cubic NaMoF6 (space group #225), (001) surface plane, slab thickness = 8.4 Å by DFT (PBEsol) (remark: doubtful) -> workfunction 5.42 eV
InBiS, substitutional I on the S site in a sheet, sublattice concentration 1/12 by DFT (PBEsol) -> workfunction 3.44 eV
ordered Hf0.6Ti0.4Se2, substitutional Ta on the Hf site (site 2 of 2) in a sheet, sublattice concentration 1/6 by WC -> workfunction 5.20 eV
monoclinic Pb3SSe2 (space group #15), (010) surface plane, slab thickness = 6.4 Å by r2SCAN meta-GGA -> workfunction 4.32 eV
Pd3Ag (space group P63/mmc), (0001) surface, 4.6 Å film by r2SCAN meta-GGA -> workfunction 5.05 eV
orthorhombic Ti3AuAl2 (space group #65), (100) surface plane, slab thickness = 7.8 Å by r²SCAN+D3(BJ)+SOC -> workfunction 4.07 eV
TaPd2 (space group I4/mmm), (001) surface, 8.4 Å film by DFT-LDA -> workfunction 5.37 eV
Ag3Cu, (110)-oriented film, around 8 Å thick, {100} surface in the parent cubic setting, substitutional Zn on the outermost Ag sites by HSE12s (remark: doubtful) -> workfunction 4.08 eV
orthorhombic Cr5Fe3 (space group #65), (010) surface plane, slab thickness = 9.9 Å by DFT (PBEsol) (remark: doubtful) -> workfunction 4.94 eV
Sr6MgAg, (100)-oriented film, ~9 Å slab cut parallel to the {110} planes of the tetragonal parent structure by BEEF-vdW -> workfunction 2.82 eV
AuIn2Sn2Sb (space group R-3m), (11-20) surface, 8.1 Å film by HSEsol -> workfunction 4.44 eV
cubic TaWCr2 (space group #225), (110) surface plane, slab thickness = 6.4 Å by HSE03+SOC -> workfunction 4.87 eV